DFT results

We ran GGA-PBEsol on Hf<sub>4</sub>Ga<sub>2</sub>BC [R3m, rhombohedral] (1/1 SL) and found that its density of states within about 0.4 eV of the Fermi level is 0.600 states/eV per atom.
We ran DFT-LDA on IrIn<sub>2</sub>Sn<sub>2</sub> [Aea2, orthorhombic] (1/1 SL) and found that its density of states within about 0.4 eV of the Fermi level is 0.478 states/eV per atom.